DFT results

PBEsol predicts that Mg substituting for Ag (site 3 of 3) in Ag3Sb [Pmm2] (1 in 24) has a near-Fermi-level density of states (DOS, window half-width ≈ 0.4 eV) of 0.273 states/eV per atom.
PBE+D3(BJ) predicts that a neutral Se vacancy in PtSSe [C2/m] (36-atom cell) has a near-Fermi-level density of states (DOS, window half-width ≈ 0.4 eV) of 0.244 states/eV per atom.
r²SCAN gives a neutral Al vacancy (next to 7 Al and 5 Cu) in Cu3Al4 [C2/m] (35-atom cell) a near-Fermi-level density of states (DOS, window half-width ≈ 0.4 eV) of 0.328 states/eV per atom.
r²SCAN gives a W dopant on a Ti site (W_{Ti}) in NiAs-type titanium monosulphide (1 out of 18) a near-Fermi-level density of states (DOS, window half-width ≈ 0.4 eV) of 0.606 states/eV per atom.
r²SCAN gives CGe7Si8 [Amm2] a near-Fermi-level density of states (DOS, window half-width ≈ 0.4 eV) of 0.048 states/eV per atom.
LDA predicts that the neutral Sn vacancy (V_{Sn}) (next to 3 Ca and 6 Cd) in CaCdSn [P31m] (periodic cell with 27 atoms) has a near-Fermi-level density of states (DOS, window half-width ≈ 0.4 eV) of 0.267 states/eV per atom.
rev-vdW-DF2 predicts that Ag2HfSc [P4/mmm] has a near-Fermi-level density of states (DOS, window half-width ≈ 0.4 eV) of 1.101 states/eV per atom.
PBEsol gives a Sb dopant on a Nb site (Sb_{Nb}) in CMoNNb [P3m1] (1 out of 9) a near-Fermi-level density of states (DOS, window half-width ≈ 0.4 eV) of 0.344 states/eV per atom.